Calculated properties

MnAu6Zn5 [P2/m]
functional: DFT-r2SCAN
states at the Fermi level: 0.27 per eV per atom

magnesium selenite [Pnma, #62]
functional: DFT-r2SCAN
elastic constant (C11): 122 GPa
elastic constant (C12): 27.4 GPa
elastic constant (C13): 19.6 GPa
elastic constant (C22): 215 GPa
elastic constant (C23): 77.5 GPa
elastic constant (C33): 175 GPa

Rb$_{6}$Pd$_{2}$O$_{5}$ [Cm, #8]
functional: DFT-r2SCAN
volume: 22.8 Å³/atom

MgPd$_{4}$Pt$_{4}$ [I4/mmm, #139]
functional: DFT-r2SCAN
reflectance (450 nm): 65 %
reflectance (550 nm): 70 %
reflectance (633 nm): 75 %
reflectance (650 nm): 76 %

Co$_{3}$MnN$_{4}$ [I$\bar{4}$2m, #121]
functional: DFT-r2SCAN
field gradient Vzz (Mn): 0.23 ×10²¹ V/m²
field gradient's asymmetry (Mn): 0.00
quadrupole coupling size (Mn): 1.87 MHz
highest NQR line (Mn): 0.560 MHz
field gradient Vzz (N): -0.54 ×10²¹ V/m²
field gradient's asymmetry (N): 0.26

Sr$_{2}$CaIn$_{2}$As$_{4}$ [C2/m, #12]
functional: r2SCAN+rVV10
distance to the next valence band: 0.66 eV

Sc$_{3}$Zn$_{2}$Ga [P4/mmm, #123]
functional: DFT-r2SCAN
plasma frequency: 3.65 eV
rms Fermi velocity: 3.53 ×10⁵ m/s
resistivity times mean free path: 15.1 ×10⁻¹⁶ Ω m²
lowest plasma frequency: 3.59 eV
highest plasma frequency: 3.68 eV
resistivity times mean free path along best axis: 14.4 ×10⁻¹⁶ Ω m²

Pu$_{3}$O$_{8}$ [Cmcm, #63]
functional: DFT-HSE06
theoretical band gap: 1.41 eV